First-principles data

| compound | space group | case | theory | average DOS within approximately ±0.4 eV of the Fermi level [states/eV per atom] |
|---|---|---|---|---|
| Nb2V3Al | R-3m | W substituting for vanadium (W_V), 1/12 substitution | HSE06 hybrid DFT | 0.740 |
| La8AsTe4S3 | R-3m | - | rev-vdW-DF2 | 0.427 |